DFT results

## amorphous SiO2 surface bearing 4.1 OH groups per nm², reaction [C4H10O3P]* + Mo(CO)6 → [C4H10O3P]Mo(CO)5* + CO at a full inhibitor layer of butylphosphonic acid (bound by BuPO3H2 + OH* → PC4H10O3* + H2O; 3.4 per nm²), less one molecule per cell,, 10 Pa gas pressure, 1.45 nm² cell
transition-state theory on ωB97M-V//r2SCAN+rVV10 results
remark: not checked against measurements; an unconfirmed saddle; one patch of a glass that a learned potential made; the separated products may be too high; the slab has a lower form; with estimated vibrations
log10 of the net rate per site in s⁻¹ at 150 °C, ignoring competing reactions: -5.8
log10 of the net rate per site in s⁻¹ at 250 °C, ignoring competing reactions: -4.7
log10 of the net rate per site in s⁻¹ at 350 °C, ignoring competing reactions: -3.9